Simulation summary

Calculations on Ti8Sn (I4/mmm) with PET-MAD-S 1.6 (machine-learned potential) yield an enthalpy of formation of -0.13 eV per atom.

Calculations on GeSe (No. 194) with HSE06 (remark: doubtful: it includes the strain energy of another functional's geometry) yield an enthalpy of formation of -0.07 eV per atom. In the lab, GeSe (Pnma) shows a formation enthalpy of -50.3 kJ/mol (298.15 K).

With r2SCAN+rVV10, we obtain for NbCr3C2N2 (No. 12) (remark: doubtful: it includes the strain energy of another functional's geometry) an enthalpy of formation of -0.35 eV per atom.

Calculations on Cd2Pb2SSe3 (P3m1) with PET-OMAD-S (machine-learned potential) yield an enthalpy of formation of -0.42 eV per atom.

Calculations on the Cr-Ru-Al compound Cr3RuAl4 (No. 123) with PET-OMat-S (machine-learned potential) yield an enthalpy of formation of -0.19 eV per atom.

With LDA, we obtain for In5AlSb3As3 (No. 156) an enthalpy of formation of -0.15 eV per atom.

Calculations on Pb2H7NS (No. 9) with LDA (remark: doubtful: it includes the strain energy of another functional's geometry) yield an enthalpy of formation of -0.15 eV per atom.

Calculations on RuW3Ni2Cu2Al8 (No. 69) with HSE06 yield an enthalpy of formation of -0.25 eV per atom.

With PBEsol, we obtain for CsInCl3 (cesium indium chloride) (No. 221) an enthalpy of formation of -1.49 eV per atom.

Calculations on Re2GaC (rhenium gallium carbide) (No. 187) with HSE06 (remark: doubtful: it includes the strain energy of another functional's geometry) yield an enthalpy of formation of 0.17 eV per atom.

With r2SCAN+rVV10, we obtain for the U-Co-Ga compound UCoGa5 (No. 123) an enthalpy of formation of -0.31 eV per atom.

With OFR2, we obtain for the Ti-Ir-Ga compound Ti5Ir3Ga2 (No. 156) (remark: doubtful: it includes the strain energy of another functional's geometry) an enthalpy of formation of -0.35 eV per atom.